RPBE//rev-vdW-DF2 gives the reaction Ru(cyclo[C(CHCH3)CHCHCHCH])* → Ru* + cyclo[C(CHCH3)CHCHCHCH]* on Ru(10-11) a transition-state energy relative to the adsorbed reactant of 0.49 eV.

r²SCAN+rVV10//rev-vdW-DF2 predicts that the reaction MoH2(Cp)* → MoH2* + (Cp)* on Mo(111) (remark: the same calculation in rev-vdW-DF2 missed its lab check) has a transition-state energy relative to the adsorbed reactant of 0.89 eV.